LAK on r2SCAN geometries run on underdense amorphous InGaZnO4 of density 5.53 g/cm³, Zn atom (bonded to 3 O and 1 H; to 3 O without the defect; 1.71 Å from the defect) at an O vacancy holding two H (charge 0; as two H on metals; the missing O was bonded to 1 Ga and 2 Zn; nearest metals Zn at 1.7 Å, Ga at 2.2 Å, Zn at 2.6 Å, Zn at 3.3 Å and Ga at 3.7 Å) (remark: such values missed their lab check; a learned potential made the glass; includes a lasting rearrangement of the glass) finished: quadrupole coupling C_Q of ⁶⁷Zn = -10.4 MHz